First-principles data

Q: What does rev-vdW-DF2//r2SCAN+rVV10 give for the ligand transfer F* + GeCl4 → Cl* + GeFCl3, which hands Cl to a top Si atom (originally bonded to 3 O and 1 F) on amorphous SiO2 surface with an F coverage of 4.1 nm⁻² (in-plane supercell area: 1.45 nm2) (remark: not checked against measurements; one patch of a glass that a learned potential made; the surface is metastable, as it has a lower form)?
A: The E_ads of the reactant prior to reaction (more negative = stronger binding) is -0.46 eV, the ΔEr from isolated reactants to desorbed products is 0.64 eV, the E(adsorbed products) − E(separated reactants) is 0.70 eV and the E_des(product) is -0.06 eV.

Q: What does RPBE//r2SCAN+rVV10 give for the reaction O-In(NMe2)2* + H2O → O-In(NMe2)(OH)* + HNMe2 (co-reactant's ligand exchange; following O-H* + In(NMe2)3 → O-In(NMe2)2* + HNMe2; the grafted In is bonded to one O and one OH of the surface) on hydroxylated wurtzite ZnO(0001), with 5.6 bridging OH per nm² (1.08 nm² cell) (remark: not checked against measurements; the polar slab has an unscreened field; the reference surface relaxed to a lower form)?
A: The adsorption energy before reaction, E(adsorbed) − E(separated) is -0.61 eV, the reaction energy after desorption of the gaseous product, relative to the separated reactants is 0.30 eV, the reaction energy at the most stable site found, from separated reactants to separated products is -0.53 eV, the reaction energy excluding product desorption (separated reactants to adsorbed products) is -0.43 eV and the energy required to desorb the gaseous product is 0.74 eV.

Task: estimate the HSE06-D3(BJ)//r2SCAN+rVV10 with a ωB97M-V cluster correction result for the etch step (*Ge)2GeBr2 + HBr(g) → (*Ge)GeBr3 + *GeH (HBr breaking the Ge-Ge back bond; once the site has reacted with 1 HBr) on Ge(111) surface with each topmost Ge atom bonded to one H atom (lateral cell size: 1.25 nm²) (remark: not checked against measurements).
Answer: E_ads = E(surface + reactant) − E(surface) − E(reactant) -0.26 eV and E(product) − E(separated reactants) -0.12 eV

Task: estimate the HSE06-D3(BJ)//r2SCAN+rVV10 result for the reaction SiH4(g) + NH2* → NH(SiH3)* + H2(g) (exchange with a surface group; the two bonds swap partners) at a surface Al atom on otherwise adsorbate-free AlN(10-10) surface (with an H-terminated N neighbour, 1.23 nm² supercell) (remark: not checked against measurements).
Answer: adsorption energy before reaction, E(adsorbed) − E(separated) -0.82 eV

Task: estimate the rev-vdW-DF2//r2SCAN+rVV10 result for the reaction AsH2C(CH3)3(g) → AsHC(CH3)3* + H* (dissociative adsorption) at the two atoms of one dimer (bare As and bare As) on c(4×4)β reconstruction of clean GaAs(001) (dimer in the middle position of its block, in-plane cell area 1.28 nm²) (remark: not checked against measurements).
Answer: adsorption energy before reaction, E(adsorbed) − E(separated) -0.46 eV and E_rxn at the most stable site found (product vs. separated reactants) -0.54 eV

Q: What does RPBE//r2SCAN+rVV10 give for the etch step *GaF3 + HCl(g) → *GaF3-Cl + H (on 1 O), where Cl is shared with Ga (HCl splitting its H-Cl bond) on fluorinated β-Ga2O3(010) slab with a terminal F density of 2.9 nm⁻² and a bridging F density of 8.7 nm⁻² (lateral cell size: 1.37 nm²) (remark: not checked against measurements; the surface is metastable, as it has a lower form)?
A: The E_ads = E(surface + reactant) − E(surface) − E(reactant) is -0.02 eV and the energy of the same dissociation from the separated reactants to its lowest product found, which may be bonded otherwise than in the equation is -0.37 eV.

Task: estimate the rev-vdW-DF2//r2SCAN+rVV10 result for the ligand transfer F* + TaCl5 → Cl* + TaFCl4, which hands Cl to a top Al atom (originally bonded to 3 O and 3 F) on fluorinated α-Al2O3(0001), with 15.3 F per nm² (1.37 nm² cell) (remark: not checked against measurements).
Answer: E_ads of the reactant prior to reaction (more negative = stronger binding) -0.28 eV and overall reaction energy for the lowest-energy surface structure found, separated reactants to separated products 0.83 eV

Task: estimate the RPBE//r2SCAN+rVV10 result for the reaction Si-H* + Ta(NMe2)5 → Si-Ta(NMe2)4* + HNMe2 (ligand exchange on a hydrogen-ended surface) on hydrogen-terminated Si(111) surface with one H atom bonded to each topmost Si (computational cell spanning 1.15 nm^2) (remark: not checked against measurements).
Answer: E(pre-reaction complex) − E(surface) − E(gas-phase reactant) 0.46 eV, ΔE from infinitely separated reactants to infinitely separated products 1.37 eV, reaction energy from separated reactants to separated products at the most favorable site found 1.32 eV, energy change on going from infinitely separated reactants to surface-bound products, before any desorb 1.51 eV and ΔE_des (gaseous product) -0.14 eV

Task: estimate the rev-vdW-DF2//r2SCAN+rVV10 result for the reaction O-H* + InMe3 → O-InMe2* + CH4 (first ligand exchange) on hydroxylated monoclinic ZrO2 (-111) with terminal OH, bridging OH and H2O densities of 2.3, 2.3 and 2.3 nm⁻² respectively (1.33 nm² simulation cell) (remark: not checked against measurements; other bonds change too).
Answer: adsorption energy before reaction, E(adsorbed) − E(separated) -0.82 eV

Q: What does HSE06-D3(BJ)//r2SCAN+rVV10 with a ωB97M-V cluster correction give for the etch step (*N)2(*NH)SiH + H2O(g) → (*N)2SiH(OH)···*NH2 (H2O adding across the Si-N back bond (to *NH)) on β-Si3N4(0001) surface with 6.0 Si-H and 6.0 NH groups per nm² (lateral cell size: 1.50 nm²) (remark: not checked against measurements)?
A: The E_ads = E(surface + reactant) − E(surface) − E(reactant) is -0.37 eV and the E(product) − E(separated reactants) is 0.56 eV.

Task: estimate the RPBE//r2SCAN+rVV10 result for the ligand transfer F* + HBr → Br* + HF, which hands Br to the added Zr atom (originally bonded to 6 F) on β-ZrF4(100) bearing one additional ZrF4 unit (in-plane supercell area: 1.54 nm2) (remark: not checked against measurements).
Answer: E_ads of the reactant prior to reaction (more negative = stronger binding) 0.01 eV, ΔEr from isolated reactants to desorbed products 0.40 eV, E(adsorbed products) − E(separated reactants) 0.27 eV and E_des(product) 0.13 eV

Q: What does HSE06-D3(BJ)//r2SCAN+rVV10 give for the reaction O-H* + GeBr4 → O-GeBr3* + HBr (first ligand exchange) on hydroxylated monoclinic HfO2(-111), with 2.3 terminal OH and 2.3 bridging OH per nm² (computational cell spanning 1.31 nm^2) (remark: not checked against measurements; other bonds change too)?
A: The E(pre-reaction complex) − E(surface) − E(gas-phase reactant) is -1.45 eV, the ΔE from infinitely separated reactants to infinitely separated products is -0.56 eV, the energy change on going from infinitely separated reactants to surface-bound products, before any desorb is -1.12 eV and the ΔE_des (gaseous product) is 0.56 eV.